Simulation summary

Q: What does the study of adsorption in BEEF-vdW (on RPBE's structures) give for a (0001)-oriented TiInB surface (#187)?
A: The BEEF-vdW uncertainty in the adsorption energy of CO is 0.05 eV.

Q: What does the study of adsorption in BEEF-vdW (on RPBE's structures) give for a (010)-oriented ZrTaBC surface (#63) (slab: large)?
A: The BEEF-vdW uncertainty in the adsorption energy of CO is 0.31 eV.